{"compound": "freestanding (101)-oriented HfO2 thin film 8 cation layers thick, cut from the ferroelectric orthorhombic Pca2_1 phase", "system": "ε_biaxial = +1.5%, bare slab, polar axis ∥ [001]", "method": "HSE06 on r²SCAN+rVV10 geometries", "remark": "not checked against measurements", "parent-crystal energy at the film's strain, referenced to the bulk monoclinic P21/c phase at zero strain [meV per cation]": 88.0}
{"compound": "freestanding (011)-oriented ZrO2 thin film 8 cation layers thick, cut from the ferroelectric orthorhombic Pca2_1 phase", "system": "polar axis: c, biaxial strain: -3%, adsorbates per 36 Å² cell: 1 OH⁻ (positive face) + 1 H⁺ (negative face)", "method": "one-shot HSE06 on r²SCAN+rVV10 orbitals and geometries", "remark": "not checked against measurements", "parent-crystal energy at the film's strain, referenced to the bulk monoclinic P21/c phase at zero strain [meV per cation]": 129.2}